DFT results

Si(100)-(2×1):H with one H on each dimer atom, etch step (*Si)2SiF2 + HF(g) + NH3(g) → (*Si)SiF3 + *SiH + NH3(g) (HF breaking the Si-Si back bond, with NH3 as the proton's relay; once the site has reacted with 1 HF), 1.18 nm² supercell by r²SCAN+rVV10 → new silicon–fluorine bond length in the product 1.59 Å, new silicon–hydrogen bond length in the product 1.49 Å